We ran r²SCAN on tetragonal La₂Ni₄Sn₃Sb (P4̄m2, No. 115) and found that its occupation n_5s per Sn atom is 1.4, its mean energy of the filled tin 5s states measured from the Fermi level is -7.71 eV, its occupation n_5p per Sn atom is 2.9, its mean energy of the filled tin 5p states measured from the Fermi level is -2.84 eV, its occupation n_5s per Sb atom is 1.5 and its mean energy of the filled antimony 5s states measured from the Fermi level is -10.15 eV. When TiV2Al2 (P4/mbm) is calculated with r²SCAN, the occupation n_3d per Ti atom is 2.8, the mean energy of the filled titanium 3d states measured from the Fermi level is -1.23 eV, the occupation n_3d per V atom is 4.0, the mean energy of the filled vanadium 3d states measured from the Fermi level is -1.31 eV, the occupation n_3p per Al atom is 2.5 and the mean energy of the filled aluminum 3p states measured from the Fermi level is -2.72 eV. When monoclinic HgCd₂O₂Cl₂ (C2/m, No. 12) is calculated with r²SCAN, the occupation n_3p per Cl atom is 5.7 and the VBM-referenced center of mass of the occupied Cl 3p partial DOS is -2.12 eV. We ran r²SCAN+rVV10 on rhombohedral K₃PbNp₃S₈ (R3̄m, No. 166) and found that its occupation n_3p per K atom is 6.0, its mean energy of the filled potassium 3p states measured from the Fermi level is -14.24 eV, its occupation n_6s per Pb atom is 1.9, its mean energy of the filled lead 6s states measured from the Fermi level is -6.78 eV, its occupation n_6p per Pb atom is 1.6 and its occupation n_6d per Np atom is 2.2. When monoclinic Ca₈Pt₂Ga (C2/m, No. 12) is calculated with r²SCAN, the occupation n_5d per Pt atom is 9.5, the mean energy of the filled platinum 5d states measured from the Fermi level is -3.12 eV, the occupation n_4s per Ga atom is 1.7, the mean energy of the filled gallium 4s states measured from the Fermi level is -5.58 eV, the occupation n_4p per Ga atom is 3.6 and the mean energy of the filled gallium 4p states measured from the Fermi level is -1.06 eV. We ran r²SCAN+rVV10 on orthorhombic Ba₂AlPuS₅ (Cmc2₁, No. 36) and found that its occupation n_3p per S atom is 4.9 and its VBM-referenced center of mass of the occupied S 3p partial DOS is -2.88 eV. We ran r²SCAN on Ba3AuGa (Fmmm) and found that its occupation n_5p per Ba atom is 6.0, its mean energy of the filled barium 5p states measured from the Fermi level is -14.33 eV, its occupation n_5d per Au atom is 9.8, its mean energy of the filled gold 5d states measured from the Fermi level is -4.69 eV, its occupation n_4s per Ga atom is 1.5 and its mean energy of the filled gallium 4s states measured from the Fermi level is -5.50 eV. When hexagonal HfFe₆Sn₆ (P6/mmm, No. 191) is calculated with r²SCAN, the occupation n_5d per Hf atom is 3.4, the mean energy of the filled hafnium 5d states measured from the Fermi level is -2.25 eV, the occupation n_3d per Fe atom is 6.8, the mean energy of the filled iron 3d states measured from the Fermi level is -2.82 eV, the occupation n_5s per Sn atom is 1.4 and the mean energy of the filled tin 5s states measured from the Fermi level is -8.02 eV.